Computed values

According to r2SCAN molecular dynamics, the recoil ejection of CuBr from the surface of (111) surface of copper, initially bare, with 6.1 bromine atoms added per square nanometer (recoil of 6.232 eV along the outward normal given to the entire CuBr group with the ligands it shares with neighbours, 9 Cu–Cu and 2 Br–Cu surface bonds, Cu 2.03 Å beneath the top atom, cell area 0.66 nm², 0 K, one trajectory) has a normal translational energy of CuBr at t = 20.69 fs of 5.54 eV, a normal translational energy of CuBr at t = 36.86 fs of 4.90 eV, a normal translational energy of CuBr at t = 59.95 fs of 4.01 eV, a normal translational energy of CuBr at t = 81.25 fs of 3.33 eV, a normal translational energy of CuBr at t = 106.4 fs of 2.74 eV and a normal translational energy of CuBr at t = 131.56 fs of 2.31 eV.